Calculated properties

We ran PBE on ordered Mg0.375Zn0.625Te (Pmm2) (ordering with Pmm2 symmetry, 58% of pairs unlike) (remark: doubtful: it includes the strain energy of another functional's geometry) and found that its ΔE relative to the Pmm2 ordered structure (54% unlike pairs) is -1.671 meV atom⁻¹.